Q: What does DFT-PBEsol give for CsPbO6I (P312) (using the CsGeO6I cell parameters)?
A: The lowest Γ-point phonon frequency excluding acoustic modes (imaginary reported as negative) is 31.86 cm⁻¹.

Task: estimate the DFT-PBEsol result for BaAlZn2 (Fm-3m) (remark: doubtful).
Answer: density of states within about 0.2 eV of the Fermi energy 0.361 states/eV per atom